At the r2SCAN+rVV10 level, the TiN/o-ZrO2/TiN stack in short circuit ((001)-oriented Pca2_1 film, Ti-terminated (111) electrodes) (8 cation planes thick, rock-salt TiN strained to fit the film, abrupt single-domain model, polarization counted from cubic fluorite, with 1/2 O added and 1/2 H added for each outermost cation at its top interface, polarized away from the top interface) (remark: not checked against measurements; a band edge is near the Fermi level in r2SCAN+rVV10, so carriers may spill into the film) shows an E⊥ in the film (normal to the film plane, negative if opposing P) of -3.3 MV/cm.